YAG (Y3Al5O12) in Ia-3d, interstitial Mg, with the pure elements as reservoirs; HSE06 hybrid DFT (remark: a lower state may be missing; not checked against measurements); formation energy with Fermi level in mid gap 0.82 eV; most stable charge with Fermi level in mid gap 2 e; formation energy with Fermi level at valence band top (charge +2) -5.47 eV; formation energy with Fermi level at valence band top (charge +1) 0.17 eV
gas-phase oxidative addition of HCl to Rh(CH₂CHCH₂)(CO) to form RhH(CH₂CHCH₂)Cl(CO); ωB97X-D3(BJ); reaction entropy at 298 K and 1 bar -142.2 J/(mol K); zero-point contribution to the reaction enthalpy 9.3 kJ/mol
cyclo[CH₂CH₂CH₂CHCHCH](ads) on Ru(101̄5); r2SCAN+rVV10//rev-vdW-DF2 (remark: the same calculation in rev-vdW-DF2 missed its lab check); formation energy (against CH4(g) and H2(g)) 3.76 eV
Si(111), with one F on each top Si atom, etch step (*Si)3SiF + H(g) → (*Si)2SiHF + *Si• (H• breaking the Si-Si back bond), 1.15 nm² cell; transition-state theory on HSE06-D3(BJ)//r2SCAN+rVV10 with a ωB97M-V cluster correction (remark: r2SCAN+rVV10 missed its lab check on barriers; semilocal DFT tends to lower or remove radicals' barriers; the saddle may be that of another motion); log10 of the rate of crossing the barrier in s⁻¹ (from the gas at 1 Torr, per free site, 25 °C) 3.7; log10 of the rate of crossing the barrier in s⁻¹ (from the gas at 1 Torr, per free site, 250 °C) 4.4; log10 of the rate of crossing the barrier in s⁻¹ (from the gas at 1 Torr, per free site, 600 °C) 4.8
amorphous InGaZnO4 with 6.9 OH per nm², reaction O-H* + Hf(NMe2)4 → O-Hf(NMe2)3* + HNMe2 (Hf(NMe2)4 = tetrakis(dimethylamido)hafnium) at a full inhibitor layer of butanethiol (bound by BuSH + OH* → C4H9S* + H2O; 5.2 per nm²), 1.16 nm² cell, gas at 10 Pa; transition-state theory on optB88-vdW//r2SCAN+rVV10 (remark: not checked against measurements; from a constrained structure, not a true saddle; one patch of a glass that a learned potential made; the slab has a lower form; with estimated vibrations); log10 of the rate constant of the reaction from the adsorbed state in s⁻¹ (250 °C) -42.1
a 5-layer stack of BN in Ab Ca Bc Cb Bc stacking, sites lettered from the bottom, anions in capitals; r2SCAN+rVV10 (remark: not checked against measurements); interlayer binding energy (per interface) 21.45 meV/Å²; electrostatic potential step (vacuum above minus below) -244.8 mV; out-of-plane 2D polarization (positive upward) -2.168 pC/m
α-Al2O3 in R-3c, Si on Al's site next to interstitial H, charge +1, spin 1/2, about C1 symmetry, nucleus: O with 4 Al at 1.87 to 1.97 Å and 1 H at 2.01 Å, 2.01 Å from the atom with the most spin; r2SCAN on HSE06 geometries (remark: this charge is never the stable one; in a test radical the isotropic part was over 25% off the all-electron value); isotropic ¹⁷O hyperfine coupling a -45.1 MHz; axial ¹⁷O hyperfine coupling b (A∥ = a + 2b) -10.4 MHz
Cr-doped polar orthorhombic HfO₂ (Pca2₁) with Cr on 6.25% of cation sites and charge-compensating vacancies on 1.56% of O sites, fully relaxed Hf₃₀Cr₂O₆₃ supercell, one special quasi-random structure; r2SCAN meta-GGA (remark: not checked against measurements); Hill bulk modulus 206 GPa; Hill shear modulus 108 GPa
wurtzite GaN doped with Sc (41.7% of all cation sites), with the dopants filling adjacent c-planes in sequence, no external stress, supercell composition Ga₂₈Sc₂₀N₄₈; DFT (PBEsol); lattice constant a 3.306 Å; lattice constant c 5.292 Å
a-SiO₂ (4.1 OH/nm²), reaction [CHO2]* + Mo(CO)6 → [CHO2]Mo(CO)5* + CO at a full inhibitor layer of HCOOH (bound by HCOOH + OH* → CHO2* + H2O; 4.1 per nm²), less one molecule per cell,, supercell area of 1.45 nm²; optB88-vdW//r2SCAN+rVV10 (remark: not checked against measurements; from a constrained structure, not a true saddle; one patch of a glass that a learned potential made; the slab has a lower form); transition-state energy (relative to the separated reactants) 0.47 eV; activation barrier (from the adsorbed state) 1.51 eV
amorphous indium gallium zinc oxide with an atomic ratio of In:Ga:Zn = 1:2:1, O atom (bonded to 1 In, 1 Ga and 1 Zn at 1.83 to 2.07 Å), quenched sample no. 1, free of defects; HSE06 on r2SCAN geometries (remark: such values missed their lab check; a learned potential made the glass); quadrupole coupling C_Q of ¹⁷O 4.63 MHz
wurtzite BeO in P63mc, Cl on O's site; r2SCAN with HSE06 band edges (remark: this method missed its lab check); highest stable charge 1 e; lowest stable charge -1 e